DFT results

PBEsol run on RbK2OCl (P4/mbm) finished: lowest ω_opt(Γ) (< 0 if imaginary) = 33.97 cm⁻¹
HSE06 run on BaSrCuGe (R3m) finished: V/N = 36.7 Å³/atom